DFT results

Compound & Symmetry & System & Method & Remark & Energy of formation [eV/atom] \\
\hline
Ti4V3C3N4 & R3m & - & DFT-r2SCAN & - & -1.26 \\
Zr2NbPd & P4/mmm & - & r2SCAN+SOC & doubtful: it includes the strain energy of another functional's geometry & -0.34 \\
Cd2Zn2Hg2S3Se3 & Cm & - & PET-MAD-S 1.6 (machine-learned potential) & - & -0.64 \\
K2TeBr4 & I4/mmm & - & DFT-r2SCAN & - & -1.38 \\
Sn2RhIr3Sc6 & #107 & - & DFT-PBEsol & - & -0.89 \\
La4BBrCl4 & C2/m & - & DFT-PBEsol & - & -1.70 \\
Sr3Ca3SnSi2 & P-62c & - & GAM & - & -0.02 \\
Nb3C2 & #167 & - & DFT (LDA) & doubtful: it includes the strain energy of another functional's geometry & -0.59 \\
BaTeI & #71 & - & SevenNet-0 (machine-learned potential) & - & -1.64 \\
CdSrAsI & #166 & - & rVV10 & - & -1.15 \\
ordered PbSe0.375Te0.625 & #10 & - & vdW-DF3-opt1 & doubtful: it includes the strain energy of another functional's geometry & -0.44 \\
IrRuLaP2 & #129 & - & DFT-HSE06 & doubtful: it includes the strain energy of another functional's geometry & -1.25 \\
Ti2Te & #12 & - & PET-OMat-S (machine-learned potential) & - & -0.50 \\
ordered MgMo0.25W0.75N2 & #44 & - & SevenNet-0 (machine-learned potential) & - & -0.78 \\
barium orthogermanate & #139 & - & MACE-MPA-0 (machine-learned potential) & - & -2.44 \\
Cs6TeSO8F2 & #216 & - & DFT-HSE06 & - & -1.92 \\
Sc4RhCu2Ga & R-3m & - & r2SCAN+D3(BJ) & - & -0.61 \\
Sn4Ni2Co & #12 & - & DFT (LDA) & doubtful: it includes the strain energy of another functional's geometry & -0.09 \\
CdPb2O2I2 & #12 & sheet, 1L & DFT-HSE06 & doubtful: it includes the strain energy of another functional's geometry & -0.99 \\
ordered Rb2Al1.5In0.5Ga & #44 & - & DFT-PBEsol & - & -0.04 \\
ordered Sr2Ir2GaSi0.5Ge0.5 & #107 & - & DFT-HSE06 & doubtful: it includes the strain energy of another functional's geometry & -0.69 \\
KHBr2 & #140 & - & vdW-DF3-opt2 & - & -1.23 \\
SnZrS4 & #31 & sheet, 1L & rev-vdW-DF2 & - & -0.97 \\
Ga5Sb3Se3 & #25 & - & PET-OMAD-S (machine-learned potential) & - & -0.29 \\
PdPtRhNb & #119 & - & DFT (LDA) & doubtful: it includes the strain energy of another functional's geometry & -0.56 \\
RuRh2Co2 & P3m1 & - & DFT-PBEsol & - & 0.09 \\
ScPdP & Pnma & - & DFT-PBEsol & - & -1.34 \\
Ru3VTe6 & #148 & - & DFT-PBEsol & - & -0.24 \\
SrInAlTe4 & P4/nbm & - & PET-MAD-S 1.6+D3(BJ) (machine-learned potential) & - & -0.98 \\
Mo2WS3Te3 & #8 & - & HSE06+D3(BJ) & doubtful: it includes the strain energy of another functional's geometry & -0.58 \\
LaK3F6 & #12 & - & DFT-PBEsol & - & -3.27 \\
ZnNi2ScY & #44 & - & DFT-PBEsol & - & -0.47 \\